Calculated properties

Formula, Case, Functional, Remark, s-projected atomic spin population (PAW sphere) [electrons], p spin population ρp inside the atom's PAW sphere [electrons]
InGaZnO4 (amorphous), "O atom (neighbours Ga at 1.81 Å (which has 4 O), In at 2.17 Å (5 O), In at 2.21 Å (6 O); 3.6 Å from the defect) at an O vacancy holding one H (charge 0; as H on metal; the missing O was bonded to 2 In, 1 Ga and 1 Zn; nearest metals In at 1.9 Å, In at 2.1 Å, Zn at 2.2 Å, Ga at 3.3 Å and Ga at 3.4 Å)", HSE06 on r²SCAN geometries, a learned potential made the glass; it may ionize in a larger cell; this form is never the stable one in HSE06, 0.007, 0.056